Computed values

Task: estimate the SCAN result for Sc$_{2}$GaAlN$_{4}$ (I$\bar{4}$).
Answer: hole effective mass (harmonic mean over directions) 2.591 m_0

Task: estimate the PET-OMat-S (machine-learned potential) result for HfNb3C4 (Cmmm) (remark: without LO-TO splitting).
Answer: ω$_{max}$(Γ) 672 cm^-1